Computed values

crystal  symmetry  case  functional  remark  result
Bi4AsO4I  C2/m  ε_[001] = -1.5%, uniaxial  r2SCANh  -  calculated smallest direct gap 1.064 eV
Li2La2Sn3Se10  I4/mmm  P = 4 GPa  GGA-PBEsol  doubtful  density of states N(E) averaged over approximately E_F ± 0.4 eV 0.187 states/eV per atom
Cd2TiO4  Pbam  -  GGA-PBE  -  formation energy per atom -1.9 eV per atom
Cu3Ni  Pm-3m  -  MACE-MPA-0 (machine-learned potential)  -  V/N 12 Å³ per atom
SnSi7  P-43m  (001) in-plane biaxial strain of +1%, no out-of-plane cell relaxation  GGA-PBE  -  calculated band gap 0.2 eV
In2PAs  F-43m  -  LAK  doubtful: it includes the strain energy of another functional's geometry  relative energy vs. R3m ordering 0.642 meV per atom
PtPdAuCd  P2/m  (001) plane strained biaxially by +1.5%  GGA-PBEsol  -  distance from gold to the furthest atom in its first coordination sphere 2.931 Å; lattice strain perpendicular to the (001) planes -1.360 %
tetragonal PbVO3  -  collinear AFM, moments changing sign from one (100) plane to the next  GGA-PBE  doubtful: it includes the strain energy of another functional's geometry  energy relative to the ferromagnetically initialized configuration -8.04 meV per V atom
NbAs2  C2/m  +1.5% shear, axes [010] and [100]  vdW-DF-C09  doubtful  density of states N(E) averaged over approximately E_F ± 0.2 eV 0.092 states/eV per atom
TiTa7  P2/m  -  SevenNet-0 (machine-learned potential)  -  minimum optical phonon frequency ω_min at the Γ point (imaginary modes negative) 36.62 cm^-1
CaNi2Pb2O7  Cmc21  -  PBE+U  -  net spin moment 0.0 μ_B/atom
YSc4N5  I4/mmm  -  LDA  doubtful: it includes the strain energy of another functional's geometry  formation energy per atom -2.2 eV per atom